Calculated properties

crystal, symmetry, theory, remark, highest Γ-point phonon frequency [cm-1]
AgZnGaTe3, "Cm, monoclinic", MACE-MPA-0+D3(BJ) (machine-learned potential), without LO-TO splitting, 213
In2AlTe4, "I-42m, tetragonal", DFT (PBEsol), without LO-TO splitting, 322
CaLaNi4Ge2, "P-6m2, hexagonal", PET-OMat-S (machine-learned potential), without LO-TO splitting, 256
Fe2Co3Pd3, "P3m1, trigonal", EAM (force field), without LO-TO splitting, 286
GaAl4As3Sb2, I-4m2, PET-MAD-S 1.6 (machine-learned potential), without LO-TO splitting, 367
Sc3In2Se6, "C2/m, monoclinic", SevenNet-0 (machine-learned potential), without LO-TO splitting, 221
CsICl6, "R-3m, rhombohedral", DFT-LDA, without LO-TO splitting, 271
Co2AgAl3, "P4/mmm, tetragonal", SevenNet-l3i5 (machine-learned potential), without LO-TO splitting, 331
Fe2PdNi, "I4/mmm, tetragonal", r2SCAN meta-GGA, without LO-TO splitting, 273
MnGaSn, I4/mmm, PET-OMat-S (machine-learned potential), without LO-TO splitting, 221
Sr2Ca2In2N, I41/amd, MACE-MPA-0 (machine-learned potential), without LO-TO splitting, 336
Fe2Co3Ge, "P-3m1, trigonal", DFT (PBEsol), without LO-TO splitting, 267
Ta2PdAl3, P63/mmc, EAM (force field), doubtful: it relaxed to a cell whose proportions differ from the given one's by over 8%; without LO-TO splitting, 425
Ir2CoPt, "P4mm, tetragonal", PET-OMat-S (machine-learned potential), without LO-TO splitting, 231
La6PAs5, "C2/m, monoclinic", SevenNet-l3i5 (machine-learned potential), without LO-TO splitting, 196
SrRu2SiP, "I4mm, tetragonal", PET-MAD-S 1.6 (machine-learned potential), without LO-TO splitting, 385